compound; space group; case; functional; remark; E_f [eV]
Zn3SeTe2; I-4m2, no. 119; Va_Te⁰ defect, 30-atom cell, from the pure elements; DFT (LDA); doubtful: it includes the strain energy of another functional's geometry; 3.26
Ag6InSn; P4/mmm, no. 123; Va_Sn⁰ defect, 32-atom cell, from the pure elements; MACE-MPA-0 (machine-learned potential); -; 0.76
Heusler Ru2FeSn; -; Fe_Sn⁰ defect, 32-atom cell, from the pure elements; AM05; doubtful: it includes the strain energy of another functional's geometry; 1.29
Ga6Al2P7As; P3m1, no. 156; Va_Ga⁰ defect (site 5 of 6), 48-atom cell, from the pure elements; MACE-MPA-0 (machine-learned potential); -; 3.18
CdHgSSe; R3m; neutral Hg vacancy, 28-atom cell, from the pure elements; DFT (PBE); -; 2.16
Na2MgPb; P63/mmc; neutral Pb interstitial, 32-atom cell, from the pure elements; PET-OMat-S (machine-learned potential); -; 0.40
Ge5SiN8; F-43m, no. 216; Va_N⁰ defect (next to 4 Ge), 28-atom cell, from the pure elements; DFT (LDA); doubtful: it includes the strain energy of another functional's geometry; 2.99
PZT 50/50 (Pb2ZrTiO6); Pmm2, no. 25; Va_O⁰ defect (next to 1 Ti and 1 Zr), 30-atom cell, from the pure elements; AM05; doubtful: it includes the strain energy of another functional's geometry; 5.15
Pt4GeSi3; Pmc21, no. 26; Si_Ge⁰ defect, 32-atom cell, from the pure elements; DFT (r2SCAN); doubtful: it includes the strain energy of another functional's geometry; -0.40
W3MoGeSi7; Pm; neutral Si vacancy (site 6 of 7), 24-atom cell, from the pure elements; rev-vdW-DF2; doubtful: it includes the strain energy of another functional's geometry; 2.67
BiFe2AlO6; R3, no. 146; Va_Al⁰ defect, 40-atom cell, from the pure elements; AM05; doubtful: it includes the strain energy of another functional's geometry; 6.98
TiNiCd; P-62m, no. 189; Va_Ti⁰ defect, 27-atom cell, from the pure elements; DFT (PBEsol); -; 2.05
YLuTa2O8; C2, no. 5; Lu_i⁰ defect, 24-atom cell, from the pure elements; PET-OMat-S (machine-learned potential); -; 3.22
ZrCuSiAs; P4/nmm, no. 129; Zr_Si⁰ defect, 32-atom cell, from the pure elements; DFT (LDA); doubtful: it includes the strain energy of another functional's geometry; 2.65
cubic barium stannate; Pm-3m, no. 221; Va_O⁰ defect, 40-atom cell, from the pure elements; PW91; doubtful: it includes the strain energy of another functional's geometry; 3.40
Si3CGe2; Cm, no. 8; Ge_Si⁰ defect (next to 1 C), 30-atom cell, from the pure elements; DFT (PBEsol); -; 0.34